First-principles data

* WMoNaCs3O8 (P3m1, trigonal), +1% (0001) biaxial strain, out-of-plane dimension fixed: PBEsol lowest optical phonon at the zone centre (negative if imaginary) 22.65 cm⁻¹, mean electronic relative permittivity 2.861, long-wavelength refractive index (mean over directions) 1.692, birefringence (extraordinary less ordinary index) 0.040
* GaInSb2 (R3m, rhombohedral): MS-PBEl formation energy -0.1 eV/atom
* SnSrH6 (Fm-3m, cubic): MN15-L calculated band gap 1.5 eV
* GeSc2Te4 (R-3m, rhombohedral): HSE06 calculated smallest direct gap 1.539 eV
* GaAgSr2 (P4/mmm, tetragonal): PBEsol bulk modulus 33 GPa
* AlIn3Sb2As2 (C2, monoclinic), under 1 GPa: r²SCAN (remark: without LO-TO splitting) highest zone-center phonon frequency 341 cm-1
* AlGaYLa (F-43m, cubic): PBEsol lowest optical phonon at the zone centre (negative if imaginary) 137.2 cm⁻¹, electron-phonon coupling constant λ 0.258, electrons' mean free path at 300 K 10.58 nm
* Al5TiY4 (P4/mmm, tetragonal): PET-OMat-S (machine-learned potential) volume 22 Å³/atom
* InGaBP3 (P3m1), -1% uniaxial strain along [0001]: PBEsol (remark: without LO-TO splitting) highest zone-center phonon frequency 732 cm-1
* GaIn3As2Sb2 (C2/m, monoclinic): PBEsol volume 24 Å³/atom
* WTaN2 (P31m, trigonal): r²SCAN (remark: doubtful) resistivity from phonons at 300 K (in the basal plane) 117.6 μΩ cm, resistivity from phonons at 300 K (along c) 99.20 μΩ cm, electron-phonon coupling constant λ 1.434, electrons' mean free path at 300 K 1.210 nm
* GaB2P2Sb (P3m1, trigonal), under 5 GPa: HSE06 calculated band gap 0.7 eV
* SnCdPAs (I212121, orthorhombic): HISS calculated band gap 1.2 eV
* Cu3PdHf2 (P4mm, tetragonal): PET-OMAD-S (machine-learned potential) lowest optical phonon at the zone centre (negative if imaginary) 73.76 cm⁻¹
* Ta3W (Fm-3m), on the lattice of V3W: PBEsol (remark: without LO-TO splitting) highest zone-center phonon frequency 263 cm-1
* Al3Ga2TlAs6 (P3m1, trigonal): PET-OMat-S (machine-learned potential) bulk modulus 59 GPa